Formula, Symmetry, System, Method, Remark, Result
amorphous indium gallium zinc oxide with an atomic ratio of In:Ga:Zn = 4:2:3, -, "In atom (bonded to 5 O at 2.04 to 2.24 Å), defect-free, quenched sample 6", LAK on r2SCAN geometries, "such values missed their lab check, which had only other elements; a learned potential made the glass; the sign means little, as η is near 1", quadrupole coupling C_Q of ¹¹⁵In 257 MHz
O_i point defect near the interface of a-SiO₂ on a-InGaZnO₄, -, "3.2 Å into the amorphous InGaZnO4 from interface 2, bonded to 2 In + 1 O at charge +1, bonded to 3 In + 1 Zn at charge -2", HISS, one site in one model; a metastable level in HSE06; the same calculation in HSE06 missed its lab check, transition level above valence band of amorphous InGaZnO4 (-1/-2) 2.02 eV
surface reaction Al(Me-amd)(C₂H₅)(ads) → Al(Me-amd)(ads) + C₂H₅(ads) on CoAl(110) (Al/Co termination), -, "Me-amd: N,N'-dimethylacetamidinate", harmonic transition-state theory on rev-vdW-DF2, this method missed its lab check on barriers, "log10 of the forward rate constant in s⁻¹ (200 °C) 11.0; log10 of the forward rate constant in s⁻¹ (300 °C) 11.4; log10 of the forward rate constant in s⁻¹ (400 °C) 11.8; log10 of the backward rate constant in s⁻¹ (300 °C, per site at unit coverages) 8.1"
the aqueous equilibrium [Fe(NH3)2(H2O)4]²⁺ + NH3 ⇌ [Fe(NH3)3(H2O)3]²⁺ + H2O, -, -, LC-ωPBE-D3(BJ)/SMD//B3LYP-D4 with no outer waters, the same calculation in ωB97M-V/SMD missed its lab check; the method's mean absolute error on like measurements is 8.8 log units, log10 of the binding constant at 25 °C 4.6
"thermal ALD of Ru on Ru(0001) from Ru(Me-amd)2(CO)2, then O2, then H2", -, "doses: 10 Pa for 2 s then 100 Pa for 10 s then 100 Pa for 10 s, with 5 s purges, Me-amd: N,N'-dimethylacetamidinate", a mean-field microkinetic model on optB88-vdW//rev-vdW-DF2 (worse than guessing on published processes), "this model missed its lab check; the model has no sink for the precursor's carbon, so any that stays limits growth; self-limited growth", net Ru growth per cycle (200 °C) 0.56 atoms/nm²; net Ru growth per cycle (300 °C) 3.0 atoms/nm²; net Ru growth per cycle (400 °C) 3.2 atoms/nm²
YPt2Si2, I4/mmm, r2SCAN structure, PBEsol + Boltzmann transport with a constant relaxation time, the same calculation in r2SCAN missed its lab check on Hall coefficients for a constant mean free path, ordinary weak-field Hall coefficient at 295 K (negative if electron-like) (field along a) 1.81 ×10⁻¹⁰ m³/C; ordinary weak-field Hall coefficient at 295 K (negative if electron-like) (field along c) -1.06 ×10⁻¹⁰ m³/C; ordinary weak-field Hall coefficient at 295 K (negative if electron-like) (averaged over directions) 0.851 ×10⁻¹⁰ m³/C
"native oxide of molybdenum, modeled as amorphous MoO₃ with 4.1 OH per nm²", -, "reaction [C6H6N]* + MoCl5 → Cl* + [C6H6N]MoCl4 at a full inhibitor layer of aniline (bound by aniline + OH* → C6H6N* + H2O; 2.7 per nm²), 1.46 nm² cell", HSE06-D3(BJ)//r2SCAN+rVV10, "not checked against measurements; from a constrained structure, not a true saddle; one patch of a glass that a learned potential made", transition-state energy (relative to the separated reactants) 1.00 eV; activation barrier (from the adsorbed state) 2.25 eV
"Si(100)-(2×1) with two H atoms per dimer, one at each end", -, "C atom (in C5H6F3O2; bonded to 3 F and C) of reacted trifluoroacetylacetone (enol) (turned into C5H6F3O2 (with H from the slab, on Si)), coverage 0.85 per nm²", r2SCAN ΔSCF on r2SCAN+rVV10 geometries, not checked against measurements; other products may be lower, core-level C 1s binding-energy shift (relative to C bonded to 3 F and C in gaseous Htfac) -1.57 eV; initial-state part of the C 1s shift (relative to C bonded to 3 F and C in gaseous Htfac) -0.20 eV; final-state (screening) part of the C 1s shift (relative to C bonded to 3 F and C in gaseous Htfac) -1.37 eV
bixbyite indium oxide, -, "Vac_In, on the In site with 6 O neighbours at a mean 2.19 Å, net spin 3 μB at charge +2 and 2 μB at charge +1", DFT-r2SCAN, the same atoms are lower as another defect; the spin is unsure; one charge would lose its carrier to a band; such energies were too low in their lab check, vertical emission energy if radiative (electron capture at charge +2) 1.29 eV
the reaction AlH(CH3)2* → Al(CH3)2* + H* on Al/Sc-terminated Al3Sc(111), -, -, harmonic transition-state theory on r2SCAN+rVV10//rev-vdW-DF2, the same calculation in rev-vdW-DF2 missed its lab check on barriers, "log10 of the forward rate constant in s⁻¹ (200 °C) 12.9; log10 of the forward rate constant in s⁻¹ (300 °C) 12.8; log10 of the forward rate constant in s⁻¹ (400 °C) 12.8; log10 of the backward rate constant in s⁻¹ (300 °C, per site at unit coverages) 10.2; log10 of the reaction probability per collision from the gas (300 °C) 0.0"
a-InGaZnO₄ (cooling rate 3 K/ps), -, "Zn atom (bonded to 4 O; 3.65 Å from the defect) at an O vacancy holding one H (charge -1; as H on metal; the missing O was bonded to 2 Ga and 1 Zn; nearest metals Zn at 1.4 Å, Ga at 1.4 Å, Ga at 2.0 Å, Zn at 3.4 Å and Zn at 3.7 Å)", DFT-r2SCAN, "such values missed their lab check; a learned potential made the glass; it may ionize in a larger cell; metals trap two of the electrons, and in HSE06 such forms are almost never as stable as charge +1", quadrupole coupling C_Q of ⁶⁷Zn 27.6 MHz; field-gradient asymmetry η 0.82
"Hf(NMe2)4 adsorbed on hydroxylated β-Ga2O3(010), with 5.8 terminal OH and 5.8 bridging OH per nm²", -, "coverage 0.73 per nm², intact", RPBE-D3//r2SCAN+rVV10, "not checked against measurements; at best metastable, as a reacted form is lower in r2SCAN+rVV10", adsorption energy (negative if bound) -1.40 eV
the transition state of the gas-phase oxidative addition Ni(CO)3 + CH3CH2I → Ni(C2H5)I(CO)3, -, singlet path, ωB97X-D3(BJ), -, magnitude of the imaginary frequency 385 cm-1; total Hirshfeld charge on the first reactant's atoms -0.04 e
reaction ZrCp2* → Zr(cyclo[CCHCHCHCH])(Cp)* + H* on Si-terminated ZrSi2(021) (axes c < a < b), -, -, harmonic transition-state theory on RPBE//rev-vdW-DF2, -, "log10 of the forward rate constant in s⁻¹ (200 °C) 8.9; log10 of the forward rate constant in s⁻¹ (300 °C) 9.6; log10 of the forward rate constant in s⁻¹ (400 °C) 10.2; log10 of the backward rate constant in s⁻¹ (300 °C, per site at unit coverages) 0.3"
4H-silicon carbide, -, "(B_Si–B_C) defect complex, 4H polytype, charge -1, spin 1/2, on the hexagonal site of Si and the quasi-cubic site of C, about Cs symmetry, nucleus: Si with 3 C at 1.89 to 1.91 Å and 1 B at 1.94 Å, 1.94 Å from the atom with the most spin", PBEsol on HSE06 geometries, -, net spin on the atom (in its Voronoi cell) 0.011 electrons
solid C6H16Cl2GeN2 (SMILES CN(C)CC[N+](C)(C)[Ge-]([Cl])[Cl]), -, "molecular crystal, space group P21/c, 4 formula units per primitive cell", PBE0-D4//rev-vdW-DF2, the same calculation in rev-vdW-DF2 missed its lab check on differences between like compounds, static sublimation energy (no vibrations) 109.1 kJ/mol; sublimation enthalpy at 298 K (estimated as the static energy minus 2RT) 104.1 kJ/mol; D4 dispersion part of the static sublimation energy 85.0 kJ/mol